Calculated properties

- NiCu₂O₄ in #74, (001) biaxial strain, ε = -0.5%: MACE-MPA-0 (machine-learned potential) (remark: doubtful: it relaxed to a cell whose proportions differ from the given one's by over 8%) total energy per atom referenced to zero strain 0.207 meV atom⁻¹, average of the two in-plane principal stresses (tension taken as positive) -0.618 GPa